Calculated properties

## a 4-atom Cu cluster on TiN(111), with a full layer of O in the places of the next N, unreacted with the surface
r2SCAN+rVV10 results
remark: this method missed its lab check; an idealized termination
energy of the heaped or upright form less the flat-lying form: -0.43 eV